{"compound": "amorphous Hf2Si2O5N2", "system": "reaction Si-N + HCl → Si-Cl + H-N of one molecule with one Si-N bond, at one 1.78 Å bond picked for a low product and as typical, with the attacked Si bonded to 3 O and 1 N, and the leaving N to 3 Si at angles of 116° and 120° to the bond, in the product", "method": "r2SCAN+rVV10", "remark": "a learned potential made the glass; the molecule falls apart with no barrier", "Bader charge on the attacked Si atom [e]": 3.19, "q_Bader(leaving N) [e]": -2.02, "q_Bader(Cl of the molecule) [e]": -0.78, "Bader effective charge of the H atom that undergoes transfer [e]": 0.49}
{"compound": "antipolar Pbca-HfO2 with 6.25% of the host cations replaced by tin", "system": "-2% biaxial strain relative to the polar phase's (111) plane, lowest-energy orientation for this phase, one Hf30Sn2O64 SQS cell", "method": "r2SCAN+rVV10", "remark": "not checked against measurements", "shortest lattice parameter of the pseudocubic cell [Å]": 4.959, "middle pseudocubic lattice parameter [Å]": 5.013, "longest pseudocubic axis [Å]": 5.183}